DFT results

When Al$_{2}$Ir$_{2}$FeMnTi$_{2}$ [No. 115] is calculated with HSE06, the average DOS within approximately ±0.2 eV of the Fermi level is 0.252 states/eV per atom, the spin polarisation of the electronic states near the Fermi level is -98.92 % and the largest atomic spin magnetic moment is 1.778 Bohr magnetons. We ran LDA on GaIn$_{2}$La$_{3}$ [No. 164] and found that its average DOS within approximately ±0.2 eV of the Fermi level is 0.638 states/eV per atom. We ran LAK on YPd2Zn [P63/mmc] and found that its average DOS within approximately ±0.2 eV of the Fermi level is 0.438 states/eV per atom. We ran MS2 on Ni$_{2}$CoRu$_{5}$ [No. 139] and found that its average DOS within approximately ±0.2 eV of the Fermi level is 0.980 states/eV per atom, its spin polarisation of the electronic states near the Fermi level is 0.57 % and its largest atomic spin magnetic moment is 1.469 Bohr magnetons. When Sc$_{6}$CSb [No. 148] is calculated with HISS, the average DOS within approximately ±0.2 eV of the Fermi level is 0.861 states/eV per atom. We ran TASK on Ni$_{2}$PdCoFe$_{4}$ [No. 139] and found that its average DOS within approximately ±0.2 eV of the Fermi level is 0.748 states/eV per atom, its spin polarisation of the electronic states near the Fermi level is -67.79 % and its largest atomic spin magnetic moment is 3.056 Bohr magnetons. We ran BEEF-vdW on Ta2Ru5Co [P4/mmm] (+1.5% biaxial strain in the (100) plane) and found that its average DOS within approximately ±0.2 eV of the Fermi level is 1.185 states/eV per atom. When W$_{2}$As$_{2}$Se [No. 166] is calculated with MGGAC, the average DOS within approximately ±0.2 eV of the Fermi level is 0.441 states/eV per atom.